First-principles data

Task: estimate the rev-vdW-DF2//r2SCAN+rVV10 result for tris(acetylacetonato)ruthenium adsorbed on a full inhibitor layer of acetic acid (bound by AcOH → C2H3O2* + ½ H2; 7.6 per nm²), less one molecule per cell, on clean Ru(0001) surface (1.57 nm² cell) (remark: not checked against measurements).
Answer: adsorption energy for molecular (undissociated) adsorption, negative if favorable -0.94 eV

Q: What does r2SCAN+rVV10 give for HfCl4 adsorbed on a full inhibitor layer of HCOOH (bound by HCOOH + OH* → CHO2* + H2O; 6.7 per nm²) on amorphous HfO2 with 6.7 OH per nm² (1.19 nm² cell) (remark: not checked against measurements; one patch of a glass that a learned potential made)?
A: The adsorption energy for molecular (undissociated) adsorption, negative if favorable is -1.28 eV.

Q: What does rev-vdW-DF2//r2SCAN+rVV10 give for MoO2Cl2 adsorbed on a full inhibitor layer of octylphosphonic acid (bound by OctPO3H2 → PC8H18O3* + ½ H2; 5.0 per nm²), less one molecule per cell, on bare TiN(100) surface (1.78 nm² cell) (remark: not checked against measurements; its electronic state is in doubt)?
A: The adsorption energy for molecular (undissociated) adsorption, negative if favorable is -0.71 eV.

Task: estimate the rev-vdW-DF2//r2SCAN+rVV10 result for tetrakis(ethylmethylamido)hafnium adsorbed on α-cristobalite SiO2(101) with 4.9 single silanols per nm² (1.63 nm² cell) (remark: not checked against measurements).
Answer: adsorption energy for molecular (undissociated) adsorption, negative if favorable -1.08 eV

Q: What does optB88-vdW//r2SCAN+rVV10 give for tetrakis(dimethylamido)hafnium adsorbed on a full inhibitor layer of butanethiol (bound by BuSH → C4H9S* + ½ H2; 5.3 per nm²) on W(110), with half a layer of O in threefold hollows (2×1) (1.70 nm² cell) (remark: not checked against measurements)?
A: The adsorption energy for molecular (undissociated) adsorption, negative if favorable is -0.83 eV.